Computed values

Li3AlGa2S6 in C2; PBE+D3(BJ); average distance from Al to its 4 nearest neighbors: 2.308 Å; average distance from Ga to its 4 nearest neighbors: 2.350 Å
AlIn3Ga2As6 in P1; DFT-PBEsol; average distance from Al to its 4 nearest neighbors: 2.481 Å
Sb3Al3P2As4 in Cm; DFT-PBEsol; average distance from Al to its 4 nearest neighbors: 2.448 Å
Al2PAs in Pm; DFT-PBEsol; average distance from Al to its 4 nearest neighbors: 2.413 Å
AlIn2GaP3As in P1; DFT (r2SCAN); average distance from Al to its 4 nearest neighbors: 2.407 Å
InAl4BN6 in Cm; DFT-PBEsol; average distance from Al to its 4 nearest neighbors: 1.897 Å; average distance from B to its 4 nearest neighbors: 1.702 Å
Al2In2P2AsSb in Pmm2; DFT-PBEsol; average distance from Al to its 4 nearest neighbors: 2.482 Å
In3GaScAlN6 in Cm; DFT-PBEsol; average distance from Al to its 4 nearest neighbors: 1.947 Å; average distance from Sc to its 4 nearest neighbors: 2.113 Å
InGaAlBN4 in Pm; DFT-PBE; average distance from Al to its 4 nearest neighbors: 1.927 Å; average distance from B to its 4 nearest neighbors: 1.689 Å
In2Al2As3Sb in Pm; DFT-PBEsol; average distance from Al to its 4 nearest neighbors: 2.517 Å
InGaAl2N4 in Pm; DFT-PBE; average distance from Al to its 4 nearest neighbors: 1.930 Å